Calculated properties

LaPO4 (lanthanum phosphate) in P6222, #180, neutral Cu interstitial, relative to the pure elements, supercell of 36 atoms by MACE-MPA-0+D3(BJ) (machine-learned potential) (remark: doubtful) => formation energy 2.67 eV
In4BiSb3 in I4mm, #107 by HSE06 (remark: doubtful: it includes the strain energy of another functional's geometry) => formation energy referenced to the P4/nmm phases of InBi and InSb 2.654 meV per atom